{"formula": "rhombohedral Sb(0001)/cubic SiGe(110) stack", "xc": "r2SCAN+rVV10", "shortest interatomic distance across the interface [Å]": 2.61, "interfacial dipole [eV]": -0.38}